DFT results

[RPBE on rescaled r²SCAN geometries] titanium in P63/mmc, unsupported Ø 1.02 nm nanowire with [10-10] axial orientation, made, 24 atoms per repeat (remark: this method missed its lab check on elements' work functions): WF = 3.31 eV
[HSE06 on r²SCAN geometries] amorphous oxide of Ga and Zn in the atomic ratio 1:1, Ga atom (bonded to 4 O; 2.79 Å from the defect) at an O vacancy (charge +2; the missing O was bonded to 1 Ga and 2 Zn; nearest metals Zn at 2.5 Å, Zn at 2.5 Å, Ga at 2.8 Å, Ga at 3.1 Å and Ga at 3.4 Å) (remark: such values missed their lab check; a learned potential made the glass; includes a lasting rearrangement of the glass): ⁷¹Ga quadrupole coupling constant (C_Q) = -20.2 MHz
[LC-ωPBE-D3(BJ)/SMD//B3LYP-D4] Si-Br hydrolysis of Si(SiH3)3-Br by H2O (halogen-etched Si cluster model, aqueous), 6 further explicit waters, in pure water, associative path (remark: this method missed its lab check; the change with temperature is unreliable; rough, as its top isn't a saddle): common logarithm of the transition-state theory (TST) rate per bond per second in pure water at 80 °C = 7.6, common logarithm of the transition-state theory (TST) rate per bond per second in pure water at 160 °C = 7.1
[r2SCAN meta-GGA] amorphous oxide of In and Ga in the atomic ratio 2:1, O atom (bonded to 2 In and 2 Ga; 2.69 Å from the defect) at an O vacancy holding one H (charge +1; as H on metal; the missing O was bonded to 1 In and 2 Ga; nearest metals In at 1.6 Å, Ga at 1.9 Å, Ga at 3.2 Å, In at 3.2 Å and Ga at 3.3 Å) (remark: not checked against measurements; a learned potential made the glass; includes a lasting rearrangement of the glass; without the cell's charged background, about 0.2 eV higher per unit of positive charge; with the core hole its sign may differ): initial-state contribution to the O 1s binding energy shift from the average over O atoms in the defect-free film = -0.25 eV, initial-state chemical shift of the O 1s XPS binding energy from the same atom's defect-free value = -0.13 eV
[r²SCAN+rVV10] Q³ α-cristobalite SiO2(101) surface (4.9 SiOH nm⁻²), band of the antisymmetric deformation of CH3 bonded to N (mixed with the umbrella of CH3 bonded to N; 12 modes per cell) at the reacting site after the step B-O-H* + Hf(NMe2)4 → B-O-Hf(NMe2)3* + HNMe2 (earlier: BCl3 binds at O-H and loses Cl as HCl, then H2O replaces the grafted group's Cl with OH, releasing HCl (twice)), 1.6 nm² cell (remark: not checked against measurements; the product may have lower forms): infrared band strength per cell for out-of-plane polarisation = 23 km/mol
[r²SCAN+rVV10] OH adsorbed on bare Re(0001), coverage 0.95 per nm², intact: shortest bond from adsorbate O to surface Re = 2.15 angstrom, largest change in O-H bond length on adsorption = -0.011 angstrom
[r²SCAN+rVV10 with spin–orbit coupling] interstitial Si inside the layer in free-standing monolayer WSi2N4 (remark: such values missed their lab check): double donor level (2+/1+) above E_v = -0.54 eV, double donor level (2+/1+) below E_c = 2.77 eV, vacuum-referenced (+2/+1) charge transition level = -5.76 eV
[optB88-vdW on rev-vdW-DF2 geometries] bare Mo2N(001) in its β phase, ordered monolayer of the carboxylic acid C9H18O2 (R-COOH → RCOO* + ½ H2, R = octyl), 5.54 molecules per nm², 1 per cell (remark: not checked against measurements; r2SCAN+rVV10's magnetism here may be an artefact; the uncoated surface has a lower, rebuilt form): monolayer formation energy per molecule from the uncoated substrate and the vapor (negative values favorable) = -3.41 eV
[PBE0-D3(BJ)//ωB97X-D3(BJ)] gas-phase dissociative electron attachment e⁻ + GaCl2(iPr-amd) → GaCl2 + iPr-amd⁻, iPr-amd: N,N'-diisopropylacetamidinato (remark: not checked against measurements): 0 K thermochemical threshold energy = 2.38 eV
[DFT (PBEsol)] diffusion of the interstitial B along the Σ5 (310)[001] symmetric tilt grain boundary in CsCl-type RuAl (remark: not checked against measurements): migration energy barrier in the [001] direction = 0.32 eV, migration energy barrier in the [1-30] direction = 2.45 eV, lowest activation energy for migration along the boundary minus that in the bulk = -1.04 eV, migration barrier in the easiest direction minus the bulk's, plus the segregation energy = -2.45 eV
[r2SCAN meta-GGA] Sn at the coincidence interface of Mo(110) with Si-terminated 3C-SiC(111), one solute atom per 0.84 nm², matched at 6:5 surface cells, rotated by 19.5°, SiC strained by 2.3% and 0.2% (remark: this method missed its lab check; an idealized interface, with no sites tried inside the SiC; includes a transfer of charge that parted faces wouldn't have): Rice-Wang change in cleavage work per impurity atom (negative when embrittling), impurity left on the SiC side of the cleaved interface = -1.86 eV, change in interfacial work of separation ΔW_sep per area, solute on the SiC side after fracture = -0.35 J m-2
[r2SCAN meta-GGA] amorphous phase of In-Ga-Zn-O with 1:4:1 cation stoichiometry, O atom (bonded to 3 In; 3.54 Å from the defect) at interstitial H (charge -1; as a hydroxyl; nearest metals Ga at 2.5 Å, Zn at 2.7 Å, In at 2.7 Å, Ga at 3.0 Å and In at 3.0 Å) (remark: such values missed their lab check; a learned potential made the glass; it may ionize in a larger cell; metals trap two of the electrons, and in HSE06 such forms are almost never as stable as charge +1; includes a lasting rearrangement of the glass; the sign means little, as η is near 1): ¹⁷O C_Q = 3.31 MHz, asymmetry η_Q of the quadrupole coupling tensor = 0.94
[r2SCAN meta-GGA] interstitial C at the coincidence interface of NiAl(110) with N-terminated wurtzite AlN(000-1), one solute atom per 0.93 nm², matched at 8:11 surface cells, rotated by 12.4°, AlN strained by 3.7% and -2.7% (remark: this method missed its lab check; an idealized interface, with no sites tried inside the AlN; the conductor would break within itself first): Rice-Wang change in cleavage work per impurity atom (negative when embrittling), impurity left on the NiAl side of the cleaved interface = 0.04 eV, change in interfacial work of separation ΔW_sep per area, solute on the NiAl side after fracture = 0.01 J m-2
[RPBE ΔSCF on r²SCAN+rVV10 geometries] adsorbate-free Mo(110), C atom (in C14H20HfO; bonded to H, 2 C and Hf; one of 3 alike) of reacted Hf(MeCp)2Me(OMe) (rearranged), coverage 0.65 per nm² (remark: its lab check passed, but had no case like this; other products may be lower): C 1s core-level binding energy relative to E_F (calibrated against one experimental peak) = 284.56 eV
[HISS] N vacancy near the pseudomorphic Al0.5Ga0.5N/GaN(0001) interface, 1.6 Å into the GaN from interface 1, the Ga face, (0001), of GaN against Al0.5Ga0.5N, at a site bonded to 4 Ga (remark: one site in one model; the same calculation in HSE06 missed its lab check): effective electron correlation energy, U_eff, of the defect in charge state +2 = -0.05 eV, effective electron correlation energy, U_eff, of the defect in charge state +1 = 2.77 eV, effective electron correlation energy, U_eff, of the defect in charge state 0 = 0.06 eV
[PBEsol on HSE06+D3(BJ) geometries] a-SiO2/ML-MoS2, S vacancy with added 2 F (charge -1; spin moment 1 μB; 0.7 Å into the monolayer MoS2 from the interface; nearest its centre are F at 1.6 Å, S at 2.0 Å and O at 2.1 Å) in a stack (remark: atoms' shifts narrowly missed their lab check; one small model of the interface; includes a wider rearrangement of the stack; atoms move off their sites): initial-state Mo 3d binding energy shift due to the defect, for a single atom 3.2 Å from the defect centre = -0.06 eV, initial-state S 2p binding energy shift due to the defect, for a single atom 4.0 Å from the defect centre = -0.28 eV, initial-state Mo 3d binding energy shift due to the defect, for a single atom 4.1 Å from the defect centre = -0.73 eV, defect-induced S 2p core-level binding energy shift (initial-state approximation, single atom at 4.1 Å from the defect centre, lower-valued of 2 groups there) = -0.46 eV, defect-induced initial-state S 2p binding-energy shift for one atom 4.1 Å from the defect center (higher-valued of 2 site types at that distance) = -0.37 eV, initial-state Mo 3d binding energy shift due to the defect, for a single atom 4.6 Å from the defect centre = -0.33 eV
[rev-vdW-DF2] solid Sn(tBu)2(OAc)2, molecular crystal, space group P21/c, 4 formula units per primitive cell (remark: this method missed its lab check on differences between like compounds; this functional's sublimation energies depend on the pseudopotentials): molar sublimation enthalpy Δ_subH_m(298 K) = 107.3 kJ/mol
[DD-PBE0 on HSE06 geometries] beta-Ga2O3 in C2/m, K on Ga's site, charge -1, spin 1/2, on the Ga site with 6 O at a mean 2.00 Å, about C1 symmetry (remark: this charge is never the stable one): N↑ − N↓ summed over all Ga atoms = -0.01 electrons, N↑ − N↓ summed over all K atoms = 0.03 electrons, N↑ − N↓ summed over all O atoms = 0.99 electrons
[r²SCAN+rVV10] short-circuited W(110)/Pca2_1-Hf0.5Zr0.5O2(001)/W(110) heterostructure, 8 cation planes thick, ordered alloy, bcc W strained to fit the film, abrupt single-domain model, polarization counted from cubic fluorite, with Ta in place of all the outermost cations and 1/2 O added for each outermost cation at its top interface, polarized toward the top interface (remark: not checked against measurements): out-of-plane E-field in the film (negative if depolarizing) = -1.1 MV/cm
[PBEsol on HSE06 geometries] Si4O5N2/Si(001) stack, O vacancy with added 2 F (charge 0; 1.5 Å into the amorphous Si4O5N2 from the interface; nearest its centre are Si at 1.2 Å, F at 1.4 Å and O at 1.6 Å) in a stack (remark: atoms' shifts narrowly missed their lab check; one small model of the interface): initial-state Si 2p binding energy shift due to the defect, for a single atom 3.2 Å from the defect centre = -0.04 eV, initial-state O 1s binding energy shift due to the defect, for a single atom 3.4 Å from the defect centre = -0.05 eV, initial-state Si 2p binding energy shift due to the defect, for a single atom 3.5 Å from the defect centre = -0.09 eV, initial-state N 1s binding energy shift due to the defect, for a single atom 3.8 Å from the defect centre = 0.04 eV, initial-state Si 2p binding energy shift due to the defect, for a single atom 4.1 Å from the defect centre = 0.04 eV, initial-state O 1s binding energy shift due to the defect, for a single atom 4.1 Å from the defect centre = -0.02 eV
[r²SCAN+rVV10] clean GaP(001)-2×4 with mixed dimers, reaction Si2H6(g) → SiH3* + SiH3* (dissociative adsorption; SiH3 goes to the Ga atom and SiH3 to the P atom) at the two atoms of one dimer (bare Ga and bare P), 2.36 nm² cell (remark: not checked against measurements): pre-reaction adsorption energy (negative = energetically favorable) = -0.43 eV, reaction energy from the separated reactants to the product, at the best site found = -1.27 eV
[DD-PBE0 on HSE06 geometries] alpha-gallium(III) nitride, pair made of a Mn-for-Ga substitution and the N self-interstitial, charge 0, spin 5/2, about C1 symmetry, nucleus: Ga with 4 N at 1.91 to 1.96 Å, 3.38 Å from the atom with the most spin (remark: a state with opposed spins is lower; not HSE06's ground state): nuclear quadrupole coupling constant (NQCC) of gallium-69 = 33.2 MHz, Voronoi spin population of the atom = 0.038 electrons
[r²SCAN ΔSCF] diamond (carbon), pair made of a substitutional Al impurity and a substitutional S impurity, charge +1, atom: S with 3 C at 1.70 Å and 1 Al at 2.06 Å, part of the defect (remark: such values missed their lab check, which had only other elements; one k-point can split like atoms by about 0.3 eV): S 2p core-level binding energy shift relative to substitutional S on the C site in charge state +2 = -2.89 eV, initial-state contribution to the S 2p core-level shift relative to substitutional S on the C site in charge state +2 = -3.02 eV, final-state screening term in ΔE_B(S 2p) relative to S_C(q = +2) = 0.13 eV
[PBE0-D3(BJ)/SMD//B3LYP-D4] Ti–O bond cleavage in Ti(OH)3-OTi(OH)3 (a cluster model of TiO2) by HF2⁻ in aqueous solution, 3 further explicit waters, etchant at 1 mol/L, a path on which the metal first binds the new group (remark: this method missed its lab check; the metal has fewer neighbors than in many solids, so may react far more easily than its film; the metal may hold too few waters; ωB97M-V's barriers on metals are below measured ones; forms with a further bridge, which can be much lower, were left out): activation free energy at 25 °C (largest rise from the reactants or any earlier minimum) = 49.1 kJ/mol, log₁₀(k_TST/s⁻¹) per bond (25 °C, [etchant] = 1 M) = 4.2
[optB86b-vdW on r²SCAN geometries] tantalum metal in P42/mnm, Ni hopping between interstitial positions (remark: the same calculation in r2SCAN missed its lab check; a lower path may be missing): highest saddle-point energy relative to the substitutional solute = 2.78 eV
[DFT (PBEsol)] copper dialuminide in I4/mcm, B atoms dispersed at random in the lattice interstices, 2.9 per 100 lattice sites (remark: the interstitials may not be on their most stable site): minimum B–B nearest-neighbor distance = 3.46 angstrom, minimum interatomic distance r_min for B-Cu pairs = 2.12 angstrom, minimum interatomic distance r_min for B-Al pairs = 2.07 angstrom, minimum Cu–Cu nearest-neighbor distance = 2.36 angstrom, minimum interatomic distance r_min for Cu-Al pairs = 2.39 angstrom, minimum Al–Al nearest-neighbor distance = 2.54 angstrom
[B3LYP-D4/C-PCM] aqueous Sc(OH)F(H2O)-OSc(OH)2(H2O) + H3PO4 reaction (Sc–O cleavage, Sc2O3 cluster model), 3 further explicit waters, etchant at 1 mol/L, a path on which the metal first binds the new group (remark: this method missed its lab check; the metal has fewer neighbors than in many solids, so may react far more easily than its film; the metal may hold too few waters; ωB97M-V's barriers on metals are below measured ones; forms with a further bridge, which can be much lower, were left out): ΔG at 25 °C from the lower to the upper of the two points defining the ωB97M-V barrier = 58.2 kJ/mol
[HSE06 ΔSCF on r²SCAN+rVV10 geometries] a-Al2O3 (7.2 OH/nm²), C atom (in C2H5Zn; bonded to 3 H and C) of the adsorbed product of the step O-H* + ZnEt2 → O-ZnEt* + C2H6, coverage 0.90 per nm² (remark: not checked against measurements; one small patch, and a learned potential made the glass; the surface is metastable, as it has a lower form; the product may have lower forms): C 1s chemical shift with respect to C bonded to 3 H and C in diethylzinc vapor = -0.27 eV
[DD-RSH-CAM] YAG (yttrium aluminum garnet) in Ia-3d, N-for-O substitution: nearest-neighbour N–O distance, charge state +3 = 1.24 angstrom, magnitude of the N displacement from its lattice site for defect charge +3 = 0.75 angstrom
[PBE0-D3(BJ)/SMD//B3LYP-D4] OH⁻-induced cleavage of the Si-C bond of SiF3-C6H5 in water (cluster model of an as-deposited or plasma-treated low-k film), 3 further explicit waters, etchant at 1 mol/L, associative path (remark: this method missed its lab check; the change with temperature is unreliable): log₁₀(k_TST/s⁻¹) per bond (80 °C, [etchant] = 1 M) = -6.1
[r2SCAN meta-GGA] Ge monovacancy in the vicinity of the Si0.5Ge0.5(001)/SiO2 interface with Si0.5Ge0.5 epitaxially strained to Si, 9.0 Å into the Si0.5Ge0.5 from interface 2, at a site bonded to 2 Ge + 2 Si (remark: one site in one model; a nearby site is lower; a lower state of another sort isn't counted; the same calculation in HSE06 missed its lab check): effective electron correlation energy, U_eff, of the defect in charge state +1 = 0.31 eV
[DD-PBE0 on HSE06 geometries] h-boron nitride, pair made of an O-for-N substitution and a Si-for-B substitution, at the measured lattice, charge +1, spin 1/2, about Cs symmetry, nucleus: Si with 2 N at 1.68 Å and 1 O at 1.75 Å, part of the defect and with the most spin: Voronoi spin population of the atom = 0.583 electrons